crystal & space group & theory & result & experimental value \\
\hline
tetragonal ZnI$_{2}$ & I-42d, #122 & hybrid DFT (HSE06) & theoretical direct band gap 3.99 eV & ZnI2 (I41/acd): band gap = 4.75 eV \\
cubic IrPTe & P2$_{1}$3, #198 & hybrid DFT (HSE06) & theoretical direct band gap 2.24 eV & - \\
triclinic Fe$_{5}$Cs$_{3}$O$_{10}$ & P1, #1 & r2SCAN+U & theoretical direct band gap 0.68 eV & - \\
triclinic Ba$_{9}$Hf$_{7}$O$_{25}$H$_{4}$ & P1, #1 & hybrid DFT (HSE06) & theoretical direct band gap 5.33 eV; density ρ 7.57 g/cc; energy above the convex hull of competing phases 25 meV per atom & - \\
Fe2O3 & C2/c & r2SCAN+U & theoretical direct band gap 2.37 eV & Fe2O3 (corundum, R-3c): smallest direct gap = 2.58 eV (photoelectrochemical spectral response) \\
tetragonal AgLiO$_{2}$ & P4$_{2}$/mmc, #131 & hybrid DFT (HSE06) & theoretical direct band gap 2.84 eV & - \\
tetragonal Mg$_{4}$BaSiAs$_{2}$ & P4/mmm, #123 & hybrid DFT (HSE06) & theoretical direct band gap 0.84 eV & - \\
Li2In2SnSi & I-42d & hybrid DFT (HSE06) & theoretical direct band gap 0.41 eV & - \\
trigonal MgCl$_{2}$O$_{8}$ & P-3, #147 & hybrid DFT (HSE06) & theoretical direct band gap 8.16 eV & - \\
orthorhombic FeBa$_{2}$O$_{3}$ & Immm, #71 & hybrid DFT (HSE06) & theoretical direct band gap 2.28 eV; density ρ 6.00 g/cc & - \\
tetragonal VRbO$_{2}$ & I-42d, #122 & hybrid DFT (HSE06) & theoretical direct band gap 1.82 eV & - \\
monoclinic CaSrLi$_{2}$F$_{6}$ & P2$_{1}$/m, #11 & hybrid DFT (HSE06) & theoretical direct band gap 10.10 eV & - \\